## wurtzite GaN, (S$_{\mathrm{N}}$–Sc$_{\mathrm{Ga}}$) defect complex, charge +1, C3v symmetry, local vibrational mode: the 2nd highest of 2, mainly a stretch of Sc-S, in a phonon gap
PBEsol at r2SCAN's lattice results
remark: its lab check passed, but had no case like this
wave number within the harmonic approximation: 377 1/cm

## amorphous indium gallium oxide with an atomic In:Ga ratio of 3:1, O atom (bonded to 4 In; 3.24 Å from the defect) at an O vacancy holding one H (charge -1; as H on metal; the missing O was bonded to 4 In; nearest metals In at 2.0 Å, In at 2.3 Å, In at 2.3 Å, In at 2.3 Å and In at 3.6 Å)
r²SCAN results
remark: such values missed their lab check; a learned potential made the glass; it may ionize in a larger cell; metals trap two of the electrons, and in HSE06 such forms are almost never as stable as charge +1
NQCC C_Q for ¹⁷O: -2.24 MHz
asymmetry η$_{Q}$ of the quadrupole coupling tensor: 0.81

## CHOH adsorbed on Rh(211) precovered with 2.8 CH2CHCH2 per nm², 1.07 nm² cell
r2SCAN+rVV10//rev-vdW-DF2 results
remark: the same calculation in rev-vdW-DF2 missed its lab check on clean surfaces; the slab's lower magnetic state isn't used
ΔE$_{f}$ (vs. CH$_{4}$(g), H$_{2}$O(g), H$_{2}$(g)): 1.22 eV

## the aqueous cleavage of the Ge-Ge bond of Ge(OH)3-GeH3 (a cluster model of germanium) by acid hydrolysis with H3O⁺, 3 further explicit waters, etchant at 1 mol/L, associative path
ωB97M-V/SMD//B3LYP-D4 results
remark: this method missed its lab check; probably too high, as the hydronium must stay beside the bond
ΔE$_{elec}$ of the product complex vs. separated reactants: -23.2 kJ mol⁻¹

## hydroxylated bixbyite In$_{2}$O$_{3}$(111) bearing 3.4 bridging OH groups per nm², reaction O-H* + SiH2Cl2 → O-SiH2Cl* + HCl (first ligand exchange), cell area 1.78 nm²
rev-vdW-DF2//r2SCAN+rVV10 results
remark: r2SCAN+rVV10 missed its lab check on barriers; a higher saddle may lie on the way; the saddle covers only part of the step
E$_{act}$ (adsorbed reactants → TS): 0.86 eV
energy of the activated complex with the isolated reactants taken as zero: -0.56 eV

## a free-standing (-111) film of 6 cation layers cut from monoclinic (P21/c) HfO2, bare, doped with 2 Gd for Hf and 1 O vacancy per 44 Å² cell, dopants in the second cation layer
r2SCAN+rVV10 results
remark: not checked against measurements; includes a move of the O vacancy to the surface
mean Δ bond vector, doped vs undoped, in cation layer 1 from the dopant-side face: 0.80 Å
mean Δ bond vector, doped vs undoped, in cation layer 2 from the dopant-side face: 0.51 Å
mean Δ bond vector, doped vs undoped, in cation layer 3 from the dopant-side face: 0.23 Å
mean Δ bond vector, doped vs undoped, in cation layer 4 from the dopant-side face: 0.11 Å
mean Δ bond vector, doped vs undoped, in cation layer 5 from the dopant-side face: 0.06 Å
mean Δ bond vector, doped vs undoped, in cation layer 6 from the dopant-side face: 0.04 Å

## Si$_{2}$CN$_{4}$ [No. 41], Ru$_{\mathrm{i}}$
DD-RSH-CAM results
remark: a lower state may be missing; this method missed its lab check on levels
E$_{ZPL}$ (hole capture, initial charge 0): 4.10 eV
lattice relaxation energy for hole capture by the 0 charge state: 1.68 eV
avg. phonon energy (h⁺ capture at q = 0): 73 meV
lower limit on the Huang–Rhys factor for hole capture by a center of charge 0: 22.9
crossing-point barrier for nonradiative multiphonon hole capture by the center in charge state 0: 0.88 eV
emission maximum assuming radiative hole capture by a center of charge 0: 2.42 eV

## an extra Ir atom in amorphous MgSiO3, charge +1, Fermi level at mid-gap, mean over cells' lowest sites
DD-PBE0 on r2SCAN geometries results
remark: not checked against measurements; a learned potential made the glass; the glass settled further in some cells
E$_{sol}$ (ref. free Ir atom): -2.76 eV

## amorphous In-Ga-Zn oxide (In:Ga:Zn = 3:2:1), O atom (neighbours Ga at 1.89 Å (which has 4 O), In at 2.22 Å (6 O), Zn at 2.25 Å (5 O), In at 2.46 Å (6 O), In at 2.54 Å (4 O); 3.01 Å from the defect) at an O vacancy (charge 0; the missing O was bonded to 1 In, 1 Ga and 1 Zn; nearest metals In at 1.8 Å, Ga at 2.5 Å, Zn at 2.6 Å, Zn at 2.7 Å and In at 3.3 Å), 1 eV broadening, energy scale calibrated to ZnO's measured peak
r2SCAN with a full core hole results
remark: such values missed their lab check; a learned potential made the glass; it may ionize in a larger cell
rising-edge energy at 0.25 Mb in the O K-edge absorption spectrum: 531.17 eV
O K-edge absorption centroid position in the 528–548 eV window: 538.15 eV
position of the 1st of 4 absorption peaks at the O K edge: 533.5 eV
O K-edge NEXAFS peak energy (2nd peak out of 4): 535.5 eV
energy of the 3rd of 4 peaks in the O K-edge XAS spectrum: 537.4 eV
X-ray absorption peak energy E$_{p}$ (O K edge, 4th of 4 peaks): 541.2 eV

## amorphous 1:1:4 indium-gallium-zinc oxide, O atom (bonded to 2 In and 2 Zn; 2.62 Å from the defect) at an O vacancy holding one H (charge -1; as H on metal; the missing O was bonded to 1 In and 2 Zn; nearest metals Zn at 1.6 Å, Zn at 1.8 Å, In at 1.8 Å, In at 2.8 Å and Zn at 2.8 Å)
LAK on r2SCAN geometries results
remark: such values missed their lab check; a learned potential made the glass; metals trap two of the electrons, and in HSE06 such forms are almost never as stable as charge +1
NQCC C_Q for ¹⁷O: -2.09 MHz

## monoclinic HfO$_{2}$, (C$_{\mathrm{O}}$–v$_{\mathrm{O}}$) defect complex, at O sites with 4 Hf neighbors (average 2.20 Å) and 3 Hf neighbors (average 2.08 Å), spin moment 1 μB in the -1 charge state and 0 μB in the -2 charge state, with the -2 charge state in a metastable structure
HSE06 results
remark: such energies were too low in their lab check
vertical optical ionization energy, electron to the conduction band, initial charge state -2: 1.74 eV

## A-type La$_{2}$O$_{3}$, Ti$_{\mathrm{La}}$, charge 0, spin 1/2, about Cs symmetry, nucleus: Ti with 4 O at 1.91 to 2.03 Å, part of the defect and with the most spin
HSE06 results
remark: not checked against measurements
quadrupole coupling constant eQV_zz/h for titanium-47: -36.5 MHz
asymmetry of the EFG tensor: 0.42

## transition state of the gas-phase abstraction Co(tmeda)Cl2 + OH → Co(CH3N(CH3)CH2CHN(CH3)CH3)Cl2 + H2O, triplet path; tmeda: tetramethylethylenediamine
ωB97X-D3(BJ) results
remark: spin-contaminated
length of the C-H bond being cleaved: 1.21 Å
Mayer bond order (MBO) of the C–H bond being broken: 0.64
r(O–H) for the bond being formed: 1.33 Å
Mayer bond order of the forming O-H bond: 0.41

## Cl$_{2}$/Cu(100), clean surface, coverage 0.99 per nm², reacted: split into 2 × Cl (on Cu), 1 Cl-Cl bond opened
RPBE results
shortest bond from adsorbate Cl to surface Cu: 2.54 Å

## gas-phase oxygen transfer Cu(acac) + N2O → CuO(acac) + N2, acac: acetylacetonate
transition-state theory with Eckart tunneling on PBE0-D3(BJ)//ωB97X-D3(BJ) results
remark: the same calculation in ωB97M-V missed its lab check on rates; needs a change of spin, so may be far slower; a path in another spin may be far faster; a far lower saddle may exist
decadic logarithm of the infinite-pressure rate coefficient in cm³ s⁻¹ molecule⁻¹ for the triplet route at 100 °C: -28.0
decadic logarithm of the infinite-pressure rate coefficient in cm³ s⁻¹ molecule⁻¹ for the triplet route at 200 °C: -24.9
decadic logarithm of the infinite-pressure rate coefficient in cm³ s⁻¹ molecule⁻¹ for the triplet route at 300 °C: -22.8
decadic logarithm of the infinite-pressure rate coefficient in cm³ s⁻¹ molecule⁻¹ for the triplet route at 400 °C: -21.4

## isolated Nb(ads) at step B (triangular microfacet) of Au(111)
transition-state theory on RPBE with r2SCAN+rVV10's prefactor results
remark: the same calculation in r2SCAN+rVV10 missed its lab check on barriers; only a scale, as the barrier is under 3 kT
terrace site-to-site jump frequency per path at 400 °C: 1.9e+11 s⁻¹

## amorphous InGaZnO$_{4}$ with a surface OH density of 6.9 nm⁻², surface O atom (bonded to Zn and Ga, and to Zr of the adsorbate; 0.5 Å below the adsorbate-free surface's top heavy atom) beside reacted Zr(NEtMe)4 (turned into C12H33N4Zr (with H from the slab, on Ga and O)), adsorption density 0.43 nm⁻²
PBEsol ΔSCF on r2SCAN+rVV10 geometries results
remark: its lab check passed, but had no case like this; one small patch, and a learned potential made the glass; the surface is metastable, as it has a lower form; other products may be lower
E$_{B}$(O 1s) (adsorbate-free surface E$_{vac}$ = 0, calibrated to one experimental line): 534.58 eV
O 1s CLS relative to the substrate component: -0.06 eV

## c-BAs, Cd$_{\mathrm{B}}$
DD-RSH-CAM results
d$_{min}$(Cd–As), q = +1: 2.37 Å
off-center displacement of Cd (charge state +1): 0.06 Å
d$_{min}$(Cd–As), q = 0: 2.36 Å
off-center displacement of Cd (charge state 0): 0.06 Å

## SiBr$_{2}$I$_{2}$* dissociation to SiBr$_{2}$I* + I* over Si-terminated TiSi(210) (lattice constants b < c < a)
rev-vdW-DF2 results
remark: not checked against measurements; an adsorbate has partly split
ΔE$_{rxn}$ (species adsorbed separately): -0.87 eV

## fluorinated wurtzite-phase ZnO(10$\bar{1}$0) carrying 11.9 F/nm², surface Zn atom (bonded to 3 F and O, and to F of the adsorbate; 1.2 Å below the adsorbate-free surface's top heavy atom) beside reacted NF3 (split into NO (with O from the slab, with no bond to the surface) and 3 × F (on Zn)), adsorption density 0.75 nm⁻²
HSE06 ΔSCF on r2SCAN+rVV10 geometries results
remark: its lab check passed, but had no case like this; the surface is metastable, as it has a lower form; its calibration, in a metal, may not carry over; other products may be lower
E$_{B}$(Zn 2p3/2) (adsorbate-free surface E$_{vac}$ = 0, calibrated to one experimental line): 1028.81 eV

## reorganized form of the bare monoclinic ZrO$_{2}$ (001) facet after HCl adsorption to a coverage of 11.2 nm⁻², 1.07 nm² supercell
r2SCAN+rVV10 results
remark: a rebuilt layer, which a real surface needn't reach
ΔV$_{vac}$ relative to the unmodified surface, referenced to the bulk-like potential in the slab interior: 1.18 eV

## Ni [Fm-3m], interstitial C, in the lowest form on its migration path
GGA-PBEsol results
m$_{loc}$ (solute): 0.0 μB
change in total magnetic moment due to the defect: -3.1 μB

## amorphous In-Ga-Zn oxide (In:Ga:Zn = 1:3:2), mean spectrum of 64 random O atoms, defect-free, 1 eV broadening, energy scale calibrated to ZnO's measured peak
LAK with a full core hole on r2SCAN geometries results
remark: such values missed their lab check; a learned potential made the glass
rising-edge energy at 0.25 Mb in the O K-edge absorption spectrum: 532.26 eV
O K-edge absorption centroid position in the 528–548 eV window: 538.65 eV
position of the only O K-edge absorption peak: 534.7 eV

## near-interface Al_Hf in an a-HfO$_{2}$/a-Al$_{2}$O$_{3}$ stack, at a depth of 5.5 Å in amorphous HfO$_{2}$ from interface 2, 6-fold coordinated by O
r²SCAN results
remark: one site in one model; shallow levels aren't counted
q(E$_{F}$ = E$_{VBM}$), a-HfO$_{2}$: 0.00 e
q(E$_{F}$ = E$_{CBM}$), a-HfO$_{2}$: -1 e